## orthorhombic Si2N2O (space group Cmc21, #36), sinoite structure, c < b < a convention, loaded in tension along [100], lateral stresses free to relax
DFT-r2SCAN results
remark: past the first instability in r2SCAN
bond distance r_Si–O (bond with the largest elongation, ε_tensile = 30%): 1.877 Å
bond distance r_Si–O (bond with the largest elongation, ε_tensile = 31.7%): 1.877 Å
bond distance r_Si–O (bond with the largest elongation, ε_tensile = 32.5%): 1.878 Å
bond distance r_Si–O (bond with the largest elongation, ε_tensile = 33.1%): 1.865 Å